SnGeSSe, sheet by DFT-PBEsol (remark: doubtful) -> EA 3.89 eV
InCl3, sheet by DFT-PBE -> EA 4.20 eV
Sc2SeTe2, isolated sheet, +2.4% uniaxial strain in its plane, at right angles to a shortest lattice vector by DFT-HSE06 -> EA 4.38 eV
PtS2, sheet by DFT-HSE06 -> EA 4.37 eV
WMo2S4TeSe, isolated sheet, +1.5% biaxial strain in its plane by PBE0@PBE (remark: doubtful) -> EA 3.13 eV
Bi2Se3 (dibismuth triselenide), isolated sheet by rSCAN -> EA 4.53 eV
AsNbS4, isolated sheet by DFT-PBE (remark: doubtful) -> EA 5.95 eV
CdBrI, sheet, +0.8% biaxial strain in its plane by DFT-PBE (remark: doubtful) -> EA 4.13 eV
MoSe2 (molybdenum(IV) selenide), isolated sheet by DFT-PBE -> EA 3.87 eV
GeInSbTe4, isolated sheet by HSE06@PBE (remark: doubtful) -> EA 4.69 eV
InSbTe3, sheet, -2% biaxial strain in its plane by DFT-PBEsol (remark: doubtful) -> EA 4.50 eV
Cr2IBr5, sheet, +2% biaxial strain in its plane by r²SCAN+rVV10 (remark: doubtful) -> EA 4.76 eV
CuF2 (copper difluoride), isolated sheet, +2.4% biaxial strain in its plane by HSEsol -> EA 5.21 eV
AgBP2S6, isolated sheet by DFT-PBEsol -> EA 4.56 eV
ordered WSe1.5Te0.5, isolated sheet, +2.25% uniaxial strain in its plane, at right angles to a shortest lattice vector by DFT-PBEsol (remark: doubtful) -> EA 3.97 eV
ZrSe2, sheet by DFT (LDA) -> EA 5.39 eV
GaBCO, isolated sheet by DFT-PBEsol (remark: doubtful) -> EA 4.68 eV
GaTe (gallium monotelluride), isolated sheet, +1% biaxial strain in its plane by rSCAN -> EA 3.79 eV
InSbSTe2, isolated sheet by DFT-PBEsol (remark: doubtful) -> EA 4.37 eV
ordered Zr0.5Ti0.5SnS4, isolated sheet, +2% biaxial strain in its plane by DFT-PBE -> EA 6.32 eV
ordered MoSe0.5S1.5, isolated sheet, -2.4% uniaxial strain along a shortest lattice vector by DFT-PBE (remark: doubtful) -> EA 3.84 eV
GeSe (germanium(II) selenide), isolated sheet by HSE06@PBE -> EA 3.22 eV
GeSb2Te4 (GST-124), isolated sheet, +1% biaxial strain in its plane by DFT-HSE06 (remark: doubtful) -> EA 4.37 eV
GaSe (gallium monoselenide), isolated sheet, on the lattice of GaS by HSEsol -> EA 3.42 eV
SnS (stannous sulfide), isolated sheet by DFT (LDA) -> EA 3.46 eV
PbO (plumbous oxide), isolated sheet, +2.4% uniaxial strain in its plane, at right angles to a shortest lattice vector, other dimensions held by DFT-r2SCAN -> EA 1.80 eV
HfSSe, isolated sheet by HSE03 -> EA 5.65 eV
ordered Bi2S1.5Se1.5, isolated sheet by SCAN -> EA 5.28 eV
ordered W0.5Mo0.5O3, isolated sheet, -0.75% biaxial strain in its plane by revTPSS (remark: doubtful) -> EA 7.05 eV
Sb2SSeTe, isolated sheet by DFT (LDA) (remark: doubtful) -> EA 5.00 eV
Sb2SeTe2, sheet, +0.75% biaxial strain in its plane by HSE06@PBE (remark: doubtful) -> EA 4.49 eV
Sb3GaSe4Te2, isolated sheet, +3% biaxial strain in its plane by DFT-PBE (remark: doubtful) -> EA 4.50 eV